{"compound": "GdZn2", "space_group": "Imma", "method": "DFT (r2SCAN)", "total magnetic moment per atom [Bohr magnetons per atom]": 2.6}
{"compound": "ScInSe3", "space_group": "No. 36", "method": "HSE06+D3", "total magnetic moment per atom [Bohr magnetons per atom]": 0.0}
{"compound": "ordered Mg0.5Hg0.5Se", "space_group": "No. 122", "method": "HSEsol", "total magnetic moment per atom [Bohr magnetons per atom]": 0.0}
{"compound": "half-Heusler MgNiSb", "space_group": "No. 216", "method": "DFT (r2SCAN)", "total magnetic moment per atom [Bohr magnetons per atom]": 0.0}
{"compound": "Lu2O2Se", "space_group": "P-3m1", "method": "DFT (r2SCAN)", "total magnetic moment per atom [Bohr magnetons per atom]": 0.0}
{"compound": "layered lithium chromium oxide", "method": "r2SCAN+U", "total magnetic moment per atom [Bohr magnetons per atom]": 0.0}
{"compound": "MnAl2Si", "space_group": "No. 14", "method": "DFT (r2SCAN)", "total magnetic moment per atom [Bohr magnetons per atom]": 0.0}
{"compound": "Mg2HgTe3", "space_group": "No. 9", "method": "hybrid DFT (HSE06)", "total magnetic moment per atom [Bohr magnetons per atom]": 0.0}
{"compound": "AlB2-type terbium diboride", "method": "DFT (r2SCAN)", "remark": "4f moments left out", "total magnetic moment per atom [Bohr magnetons per atom]": 0.0}
{"compound": "SiAs2Te4", "space_group": "R-3m", "method": "vdW-DF3-opt2", "total magnetic moment per atom [Bohr magnetons per atom]": 0.0}
{"compound": "Rb3Mn2Br7", "space_group": "No. 139", "method": "DFT (r2SCAN)", "total magnetic moment per atom [Bohr magnetons per atom]": 0.0}
{"compound": "Ti5Os", "space_group": "No. 65", "method": "DFT (r2SCAN)", "total magnetic moment per atom [Bohr magnetons per atom]": 0.0}
{"compound": "Sc3Rh4Al", "space_group": "No. 166", "method": "DFT (r2SCAN)", "total magnetic moment per atom [Bohr magnetons per atom]": 0.0}
{"compound": "Ca2BiF", "space_group": "No. 14", "method": "DFT (r2SCAN)", "total magnetic moment per atom [Bohr magnetons per atom]": 0.0}
{"compound": "LiCaUF8", "space_group": "No. 82", "method": "r2SCAN+U", "remark": "the magnetic order is undecided", "total magnetic moment per atom [Bohr magnetons per atom]": 0.1}
{"compound": "monazite-type lanthanum chromate(V)", "method": "r2SCAN+U", "remark": "the magnetic order is undecided", "total magnetic moment per atom [Bohr magnetons per atom]": 0.2}
{"compound": "LiErCl4", "space_group": "P2/c", "method": "r2SCAN+rVV10", "remark": "4f moments left out", "total magnetic moment per atom [Bohr magnetons per atom]": 0.0}
{"compound": "Cd2Sn2AsP3", "space_group": "C2", "method": "hybrid DFT (HSE06)", "total magnetic moment per atom [Bohr magnetons per atom]": 0.0}
{"compound": "MnPt7", "space_group": "No. 225", "method": "DFT (r2SCAN)", "total magnetic moment per atom [Bohr magnetons per atom]": 0.0}
{"compound": "LaIn3S6", "space_group": "P21/m", "method": "r2SCAN+rVV10", "total magnetic moment per atom [Bohr magnetons per atom]": 0.0}
{"compound": "BaBi2", "space_group": "No. 11", "method": "r2SCAN+rVV10", "total magnetic moment per atom [Bohr magnetons per atom]": 0.0}
{"compound": "LaSiBO5", "space_group": "P31", "method": "DFT (r2SCAN)", "total magnetic moment per atom [Bohr magnetons per atom]": 0.0}
{"compound": "Ca3Zn", "space_group": "No. 63", "method": "DFT (r2SCAN)", "remark": "the magnetic order is undecided", "total magnetic moment per atom [Bohr magnetons per atom]": 0.1}
{"compound": "Ba3Pt2Zn2As4", "space_group": "No. 164", "method": "DFT (r2SCAN)", "total magnetic moment per atom [Bohr magnetons per atom]": 0.0}